Simulation summary

According to ωB97M-V/SMD//B3LYP-D4 with no outer waters, the [Ta(C4H3O6)(OH)4]²⁻ dianion in the aqueous phase (distorted octahedral, singlet, ligand bound by 1 alcohol O and 1 carboxyl O, protonated at alcohol O; ligand, in any protonation state: L-tartrate) has a Wiberg bond order from Ta to the ligand's alcohol O of 0.77, a Wiberg bond order from Ta to the ligand's carboxyl O of 0.41, a lowest Wiberg bond order from Ta to hydroxide of 0.77 and a highest Wiberg bond order from Ta to hydroxide of 0.86.